First-principles data

[PBEsol] orthorhombic WVSi₄ (100) (space group No. 65), 11.2 Å thick layer: surface energy σ = 2.45 J m-2